Within PBEsol, lithium lanthanum double tungstate (space group I-4, No. 82) (-3% biaxial strain in the (001) plane) is found to have an E_strain of 13.56 meV per atom and a mean in-plane stress σ∥ (positive = tensile) of -5.510 GPa.
ordered Si0.5Ge0.2Sn0.3 (space group Cm, No. 8) (+1% biaxial strain in the (001) plane) was studied in GFN1-xTB (tight binding), where its E_strain equals 1.531 meV per atom and its mean in-plane stress σ∥ (positive = tensile) equals 0.994 GPa.
CuBiOTe (space group P4/nmm, No. 129) (+2% biaxial strain in the (100) plane, other dimensions held) was studied in PET-OMat-S (machine-learned potential), where its E_strain equals 6.535 meV per atom and its mean in-plane stress σ∥ (positive = tensile) equals 2.452 GPa.
Ag6Cu6Sn3Sb (space group Pmm2, No. 25) (-4.5% biaxial strain in the (001) plane, other dimensions held) was studied in MACE-MPA-0 (machine-learned potential), where its E_strain equals 47.44 meV per atom and its mean in-plane stress σ∥ (positive = tensile) equals -11.44 GPa.
Within CHGNet 0.3.0 (machine-learned potential), GeHf2O6 (space group C222, No. 21) (+1% biaxial strain in the (100) plane) is found to have an E_strain of 0.636 meV per atom and a mean in-plane stress σ∥ (positive = tensile) of 0.495 GPa.
A sheet of NbSSe (+1% biaxial strain in its plane) was studied in PET-OMat-S (machine-learned potential), where its E_strain equals 2.496 meV per atom and its mean in-plane 2D stress (positive = tensile) equals 1.127 N/m.
Within RPBE, zinc-blende InSb (space group F-43m) (-0.8% uniaxial strain along [111]) is found to have an E_strain of 0.431 meV per atom and a uniaxial stress σ (positive in tension) of -0.447 GPa.
Within LDA, ordered HgS0.8Te0.2 (space group I-4m2, No. 119) (+3% biaxial strain in the (100) plane) is found to have an E_strain of 12.54 meV per atom and a mean in-plane stress σ∥ (positive = tensile) of 2.547 GPa.